Computed values

Q: What does revPBE+D3 give for the neutral V(In) defect in InGa2As3 in No. 8 (supercell size: 30 atoms, reference: pure elements) (remark: doubtful: it includes the strain energy of another functional's geometry)?
A: The defect formation energy is 2.22 eV.

Task: estimate the PBE result for C40 TaSi2 (0001) in No. 181 (slab thickness = 6.6 Å).
Answer: avg. NN distance rNN 2.614 angstrom, film thickness t from the outermost nuclear positions 4.564 angstrom and separation of the closest pair of atoms 2.558 angstrom

As measured, Fe2B (I4/mcm) has a = 5.109, c = 4.25 Å (CuAl2 type) and a density of 7.3 g/cm³ (298 K).
Q: What does PBEsol give for tetragonal Fe2B in I4/mcm?
A: The lattice parameter a is 4.990 angstrom, the length of lattice vector c is 4.169 angstrom, the ρ_calc is 7.837 g/cm³, the avg. NN distance rNN is 2.117 angstrom and the separation of the closest pair of atoms is 2.085 angstrom.

Task: estimate the PBEsol result for ZrSiO4 in I41/amd.
Answer: hole conductivity effective mass (directional harmonic mean) 2.373 m_e

Q: What does PW91 give for a sheet of ordered ZrTe0.5Se1.5 (remark: doubtful: it includes the strain energy of another functional's geometry)?
A: The mixing enthalpy ΔH_mix with respect to ZrTe2 and ZrSe2 in the same 2D structure is 8.857 meV/atom.

Task: estimate the PBEsol result for the neutral Co(Si) defect (next to 3 Co and 1 Ni) in VCoNiSi3 in No. 160 (24-atom supercell).
Answer: theoretical widest band gap in the vicinity of the Fermi level 0.220 eV and theoretical energy gap between occupied and unoccupied states 0.220 eV

Q: What does r²SCAN+rVV10 give for the neutral V(W) defect (site 2 of 2) in NbW3Se8 in No. 187 (36-atom supercell)?
A: The near-Fermi-level density of states (DOS, window half-width ≈ 0.4 eV) is 0.445 states/eV per atom.

Task: estimate the PBE+D3(BJ) result for a sheet of TaS2 in R-3m (2 layers).
Answer: cleaving energy 0.56 J m⁻²

Q: What does PBEsol give for ordered Ge0.25Si0.75 (11-20) in No. 160 (7.8 Å slab, dangling bonds saturated with H)?
A: The centre-to-centre vertical distance between the film's highest and lowest atoms other than hydrogen is 5.860 angstrom and the shortest distance between non-H atoms is 2.342 angstrom.

Q: What does r2SCAN give for ordered Sn0.5Ge0.5S1.5Se0.5 in No. 12?
A: The compression modulus is 49 GPa.

Q: What does LDA give for the neutral V(Ti) defect (site 1 of 2) in Ti2NbN3 in No. 2 (24-atom supercell)?
A: The mean outward relaxation of the nearest neighbours around the defect is 0.065 angstrom and the largest displacement magnitude among host-lattice atoms is 0.108 angstrom.

Q: What does PBE give for the neutral Ti(Na) defect in O3-NaTiO2 in No. 166 (supercell size: 28 atoms, reference: pure elements)?
A: The defect formation energy is 1.02 eV.

Task: estimate the optB88-vdW result for Rh2O3(II)-type Al2O3 (010) (slab thickness = 4.8 Å).
Answer: ionization potential 6.58 eV

Task: estimate the PBEsol result for ordered Ga0.6Al0.4As0.8Sb0.2 (010) in No. 44 (slab thickness = 4.1 Å).
Answer: ionization potential 4.92 eV

Task: estimate the PBE result for AlB2-type YSi2 (11-20) (slab thickness = 4.1 Å).
Answer: near-Fermi-level density of states (DOS, window half-width ≈ 0.2 eV) 0.833 states/eV per atom

Q: What does PET-OMat-S (machine-learned potential) give for ordered Ga0.75Al0.25P0.5As0.5 in No. 160?
A: The volume per atom is 22.2 Å³ per atom.

Task: estimate the optB88-vdW result for ordered MgGe0.5Sn0.5N2 in No. 7.
Answer: volume per atom 13.4 Å³ per atom

Task: estimate the PBE+D3 result for AlBN2 in No. 160 (remark: doubtful: it includes the strain energy of another functional's geometry).
Answer: heat of formation -1.19 eV atom⁻¹

Task: estimate the PBE result for CoCu (100) in No. 12 (slab thickness = 20.6 Å).
Answer: avg. NN distance rNN 2.431 angstrom, film thickness t from the outermost nuclear positions 18.63 angstrom and separation of the closest pair of atoms 2.316 angstrom

Task: estimate the r2SCAN result for N substituting for C (next to 4 Si) in GeSi3C3Sn in P3m1 (16.7% N).
Answer: lattice parameter a 3.410 angstrom, length of lattice vector c 11.25 angstrom, mean distance between the dopant and its 4 nearest neighbours 1.958 angstrom and volumetric strain based on volume per atom 0.493 %

Task: estimate the PBE result for a sheet of Ge4SSe3.
Answer: ionization potential 4.25 eV

Task: estimate the LDA result for ordered Ca0.75Sr0.25 (111) in No. 221 (slab thickness = 6.4 Å).
Answer: E_surf 0.62 J m⁻²

Q: What does HSE06 give for ordered Cd0.5Hg0.5S0.5Te0.5 (11-20) in No. 156 (slab thickness = 8.7 Å)?
A: The theoretical minimum direct energy gap is 1.841 eV.

Q: What does PBEsol give for Ge2Sb2Se2Te3 in No. 8?
A: The average distance d_avg from Se to the 5 nearest atoms is 2.892 angstrom.